Formula & Symmetry & Case & Theory & Remark & Result \\
\hline
H2* + Cl* → HCl* + H* step on Co/Si-terminated CoSi(100) bearing a Cl precoverage of 8.5 atoms per nm² & - & slab area 1.17 × 10⁻¹⁴ cm² per cell & optB88-vdW//rev-vdW-DF2 & the same calculation in rev-vdW-DF2 missed its lab check on clean surfaces' barriers; the surface itself rearranges; the barrier may be too high, as the path starts above the reactants' lowest state & transition-state energy relative to the separately adsorbed products 1.22 eV \\
polar orthorhombic (Pca21) Hf0.5Zr0.5O2 with Y on 12.5% of the cation sites and compensating vacancies on 3.12% of the O sites & - & clamped to the polar phase's (001) plane at -2% biaxial strain, in its own lowest orientation, one quasi-random Hf14Zr14Y4O62 cell & PBEsol & not checked against measurements & calculated bandgap energy (counting any defect levels) 3.8 eV \\
amorphous In-Ga-Zn oxide (In:Ga:Zn = 1:4:1) & - & O atom (neighbours Zn at 1.94 Å (which has 4 O), Zn at 1.95 Å (5 O), Ga at 1.97 Å (5 O), In at 2.50 Å (4 O); 3.4 Å from the defect) at an O vacancy holding one H (charge -1; as H on metal; the missing O was bonded to 1 In, 1 Ga and 1 Zn; nearest metals Ga at 1.5 Å, In at 1.8 Å, Zn at 2.3 Å, In at 3.4 Å and Ga at 3.6 Å) & r²SCAN & such values missed their lab check; a learned potential made the glass; metals trap two of the electrons, and in HSE06 such forms are almost never as stable as charge +1 & nuclear quadrupole coupling constant C_Q of ¹⁷O -3.06 MHz; EFG asymmetry parameter η 0.64 \\
aqueous cleavage of the Si-Si bond of SiH2(NH2)-SiH3 (a cluster model of silicon-rich nitride) by water & - & associative route in pure H₂O, 3 explicit waters in addition to the reactants & DLPNO-CCSD(T)/CBS//B3LYP-D4 plus ωB97M-V/SMD solvation & this method missed its lab check & G(reactant complex) − G(separated reactants) at 25 °C 17.3 kJ mol⁻¹; ΔG_TS1 vs. isolated reactants (Si–O bond making plus 4 H transfers, T = 25 °C) 84.5 kJ mol⁻¹; Gibbs free energy of the first intermediate (adduct) relative to the separated reactants at 25 °C -6.3 kJ mol⁻¹; Gibbs free energy of TS2 (Si–Si bond cleavage) relative to the separated reactants at 25 °C 71.1 kJ mol⁻¹; G_rel of intermediate 2 after bond scission and attachment of a new group to the center (25 °C, reference: separated reactants) 58.5 kJ mol⁻¹; G_rel of the product complex (25 °C, reference: infinitely separated reactants) -103.1 kJ mol⁻¹ \\
hydroxylated (1-102) surface of α-Al2O3 with OH coverages of 4.1 nm⁻² (terminal) and 4.1 nm⁻² (bridging) & - & C atom (in CH3; bonded to 3 H, and to Al of the surface) of reacted AlMe3 (split into C2H6Al (on Al and O) and CH3 (on Al)), adsorbed at a surface density of 0.82 × 10¹⁴ per cm² & PBEsol ΔSCF on r²SCAN+rVV10 geometries & its lab check passed, but had no case like this; other products may be lower & C 1s core ionization energy (relative to the vacuum level of the surface with no adsorbate, calibrated using one experimental peak) 287.61 eV \\
orthorhombic Ni5Al3 & Cmmm, orthorhombic & Ni randomly substituted for Al, 6.2 defects per 100 total sites or 17% of Al sites, initial moments parallel, no phonons, isotropic average, spin-up and spin-down conductivities summed & PBEsol + Kubo-Greenwood & spin mixing could raise it & residual resistivity ρ0 70.0 μΩ-cm; concentration-normalised residual resistivity of the defects 11 μΩ cm per % of sites \\
the aqueous cleavage of the Ge-H bond of Ge(GeH3)3-H (a cluster model of germanium) by acid hydrolysis with H3O⁺ & - & 3 further explicit waters, etchant at 1 mol/L, direct path with no adduct & ωB97M-V/C-PCM//B3LYP-D4 & this method missed its lab check & G(reactant complex) − G(separated reactants) at 25 °C 59.5 kJ mol⁻¹; Gibbs free energy of activation for Ge–O bond formation, Ge–H bond cleavage and 2 H transfers at 25 °C relative to the separated reactants 156.3 kJ mol⁻¹; G_rel of the product complex (25 °C, reference: infinitely separated reactants) 46.4 kJ mol⁻¹ \\
an extra C atom in amorphous Ta4N5 & - & in one cell, at the most stable site, with nearby atoms Ta 2.09, Ta 2.16, Ta 2.16, Ta 2.19, Ta 2.19, Ta 2.23 Å away & r²SCAN & a most stable site has a host atom moved to another place, and a lower one may have been missed; a learned potential made the glass & lowest of the three local vibrational mode (LVM) frequencies of C in the frozen host 668 cm⁻¹; median of the three carbon vibration frequencies in the frozen-host approximation 729 cm⁻¹; wavenumber of the highest of three localised carbon modes in a rigid host 749 cm⁻¹ \\
SiH2I2* → SiH2I* + I* on Si-terminated CoSi2(111) with 4.0 Cp nm⁻² preadsorbed & - & slab area 1.49 × 10⁻¹⁴ cm² per cell & optB88-vdW//rev-vdW-DF2 & the same calculation in rev-vdW-DF2 missed its lab check on clean surfaces' barriers; the layer has a lower arrangement that the search missed; a lower path may have been missed; no saddle, and the path may rise further & top of the proposed energy profile, referenced to the adsorbed reactant 1.42 eV; Ea,app along the proposed path (gas-phase reactant as reference) 0.70 eV \\
dimerized Si(100)-(2×1) with one terminal Si-Cl bond per dimer atom & - & etch step (*Si)2(*SiCl)SiCl + ClF(g) → (*Si)2SiClF + *SiCl2 (ClF breaking the Si-Si dimer bond), simulation box with 1.18 nm² in-plane area & r²SCAN+rVV10 & the molecule's second half may instead land elsewhere or escape & new Si-F bond length in the product 1.63 angstrom; new Si-Cl bond length in the product 2.09 angstrom \\
zinc-blende ZnS & F-43m & vanadium (V, which isn't a vacancy) on Zn's site, net spin 2 μB at charge +1 and 3 μB at charge 0 & r²SCAN & such values missed their lab check & relaxation energy in charge state +1, from the equilibrium geometry of charge state 0 0.43 eV; Huang-Rhys parameter for charge state +1, from the relaxed geometry of charge state 0 18; ħΩ (charge +1, +1/0 configuration coordinate) 22 meV; relaxation energy in charge state 0, from the equilibrium geometry of charge state +1 0.43 eV; Huang-Rhys parameter for charge state 0, from the relaxed geometry of charge state +1 18; ħΩ (charge 0, +1/0 configuration coordinate) 22 meV \\
the aqueous cleavage of the Si-O bond of Si(CF3)(OH)2-OSiH3 (a cluster model of a low-k film or a silane's monolayer) by acid hydrolysis with H3O⁺ & - & 3 further explicit waters, etchant at 1 mol/L, an alternative to the lowest path found, associative path & LC-ωPBE-D3(BJ)/SMD//B3LYP-D4 & this method missed its lab check; probably too high, as the hydronium must stay beside the bond & activation free energy at 25 °C (largest rise from the reactants or any earlier minimum) 87.6 kJ mol⁻¹ \\
Zn4SeS3 & P-43m & interstitial Co, an ordered alloy & DD-RSH-CAM & - & r_min(Co–S), charge state q = +2 2.34 angstrom; r_min(Co–Zn), charge state q = +1 2.58 angstrom \\
wurtzite BeO & P63mc, hexagonal & V_Be center, total magnetization (μB): 2 for q = 0, 1 for q = -1 & HISS & such values missed their lab check & PL band width W(0 K) for hole capture by the -1 state 0.77 eV \\
HfO2 & Pca21 & N on O's site next to N on O's site, in its lowest form at each charge & DD-r²SCAN & the supercell may bias an open shell's anisotropy; not checked against measurements & ∂E^f/∂ε_biax, (001) plane, tensile ε > 0, q = +1, EF = VBM -60 meV/%; formation energy change per unit tensile strain under [100] uniaxial stress, q = +1, EF at the valence band maximum 26 meV/% \\
Ga-Zn-O in the amorphous phase (Ga:Zn at. ratio 5:1) & - & Ga atom (bonded to 6 O; 3.66 Å from the defect) at an O vacancy with one H 2.8 Å away (charge -1; as H on metal; the missing O was bonded to 3 Ga; the metals nearest to the vacant site are Ga at 1.5 Å, Ga at 1.6 Å, Ga at 2.3 Å, Ga at 2.9 Å and Ga at 3.1 Å) & r²SCAN & such values missed their lab check; a learned potential made the glass; metals trap two of the electrons & ⁷¹Ga quadrupolar coupling constant C_Q -21.1 MHz; EFG asymmetry parameter η 0.73 \\
dissociation of adsorbed (CH3)2NNH2 into adsorbed CH3N(CH2)NH2 and H on NH-precovered Rh(111) (7.9 NH per nm²) & - & slab area 1.01 × 10⁻¹⁴ cm² per cell & r²SCAN+rVV10//rev-vdW-DF2 & the same calculation in rev-vdW-DF2 missed its lab check on clean surfaces' barriers; the barrier may be too high, as the path starts above the reactants' lowest state; the slab's lower magnetic state isn't used & transition-state energy relative to the adsorbed reactant 1.23 eV; energy of the activated complex relative to the reactant in the gas phase 0.48 eV \\
OOH on O/Ir(111) at an O precoverage of 9.7 atoms/nm² & - & slab area 1.03 × 10⁻¹⁴ cm² per cell & optB88-vdW//rev-vdW-DF2 & the same calculation in rev-vdW-DF2 missed its lab check on clean surfaces; the layer rearranges into a higher form than its reference, and a lower one may exist; an adsorbed state may be short-lived; the search may have missed a lower arrangement of the layer & change in adsorption energy relative to the clean surface (positive = weaker binding) 0.43 eV \\
(101) surface of α-cristobalite SiO2 with a single-silanol density of 4.9 nm⁻² & - & etch step (*O)3Si(CH3) + CF3(g) → (*O)3Si(CH2•) + CHF3(g) (CF3• taking H), simulation box with 1.63 nm² in-plane area & rev-vdW-DF2//r²SCAN+rVV10 & not checked against measurements & E_ads of the reactant (negative if bound) -0.21 eV; ΣE(isolated products) − ΣE(isolated reactants) -0.05 eV; energy of the adsorbed products relative to the separated reactants -0.31 eV; desorption energy of the gas-phase product 0.26 eV \\
reaction Ru(CH2CHCH2)2(cod)* → Ru(CH2CHCH2)(cod)* + CH2CHCH2* on Ru(0001) precovered with 7.5 O per nm² & - & 1.59 nm² cell, cod: 1,5-cyclooctadiene & harmonic transition-state theory on r²SCAN+rVV10//rev-vdW-DF2 & the same calculation in rev-vdW-DF2 missed its lab check on clean surfaces' barriers; any barrier to entering the layer is left out; the saddle is mainly another motion than the bond's breaking; may be too fast, as any rise to the separated fragments isn't counted & log₁₀ of the reaction probability per gas-surface collision at 300 °C, without blocking by the layer -0.3 \\
Ga-Zn-O in the amorphous phase (Ga:Zn at. ratio 1:2) & - & Ga atom (bonded to 5 O; 3.25 Å from the defect) at an O vacancy holding two H (charge 0; as two H on metals; the missing O was bonded to 4 Zn; nearest metals Zn at 1.6 Å, Zn at 1.8 Å, Zn at 2.3 Å, Zn at 2.6 Å and Zn at 3.4 Å) & r²SCAN & not checked against measurements; a learned potential made the glass; with the core hole its sign may differ & initial-state contribution to the Ga 1s binding energy shift from the average over Ga atoms in the defect-free film 0.14 eV; ΔEB(Ga 1s, initial state) with respect to the same site in the defect-free cell -0.04 eV \\
elementary step HCOOH* → HCO* + OH* over Mo(110) at an (EtCp) precoverage of 2.3 per nm² & - & slab area 1.75 × 10⁻¹⁴ cm² per cell & r²SCAN+rVV10//rev-vdW-DF2 & the same calculation in rev-vdW-DF2 missed its lab check on clean surfaces' barriers; the clean surface's cell may differ in width & change in transition-state energy from the clean surface, with both energies relative to the gas 0.16 eV \\
bare TiN(100) surface & - & O atom (in C4H10O3P; bonded to P, and to Ti of the surface; one of 2 alike) of reacted BuPO3H2 (split into C4H10O3P (on Ti) and H (on Ti)), adsorbed at a surface density of 0.56 × 10¹⁴ per cm² & RPBE ΔSCF on r²SCAN+rVV10 geometries & not checked against measurements; other products may be lower & core-level O 1s binding-energy shift (relative to O bonded to P in gaseous BuPO3H2, after adding the adsorbate-free surface's work function) -2.60 eV \\
amorphous In-Ga-Zn-O (In:Ga:Zn = 2:3:1) & - & O atom (bonded to 1 In and 2 Ga; 3.57 Å from the defect) at interstitial H (charge +1; as a hydroxyl; nearest metals Ga at 2.5 Å, In at 2.6 Å, In at 2.8 Å, In at 2.8 Å and In at 3.1 Å) & LAK on r²SCAN geometries & such values missed their lab check; a learned potential made the glass & nuclear quadrupole coupling constant C_Q of ¹⁷O 5.66 MHz \\